Calculated properties

Q: What does hybrid DFT (HSE06) give for a neutral Ge-on-Ti antisite defect (next to 4 Ge and 1 Si) in tetragonal Ti₂V₂GeSi (space group P4mm, No. 99) (calculated in a cell of 24 atoms)?
A: The density of states within about 0.4 eV of the Fermi level is 0.447 states/eV per atom.

Task: estimate the DFT (r2SCAN) result for a neutral Ir monovacancy in orthorhombic Y₂IrNiAl (space group Imm2, No. 44) (calculated in a cell of 30 atoms).
Answer: density of states within about 0.4 eV of the Fermi level 0.729 states/eV per atom

Q: What does DFT (r2SCAN) give for a neutral Au-on-Mg antisite defect in rhombohedral MgScAu₄Zn₂ (space group R3̄m, No. 166) (calculated in a cell of 32 atoms)?
A: The density of states within about 0.4 eV of the Fermi level is 0.345 states/eV per atom.

Task: estimate the DFT (PBEsol) result for orthorhombic SrMg₅In₆ (space group Cmmm, No. 65).
Answer: density of states within about 0.4 eV of the Fermi level 0.405 states/eV per atom, shear modulus (Hill average) 13.78 GPa, Young's modulus (Hill average) 37.13 GPa, Poisson's ratio (Hill average) 0.347, longitudinal speed of sound in a polycrystal 3.368 km/s and transverse speed of sound in a polycrystal 1.630 km/s